| Formula | Space group | Case | Method | Defect formation energy [eV] |
|---|---|---|---|---|
| Ti3Fe4Ga | P4/mmm | neutral titanium vacancy (V(Ti)) (14-fold site), 32-atom supercell, referenced to the pure elements | MACE-MPA-0 (machine-learned potential) | 3.78 |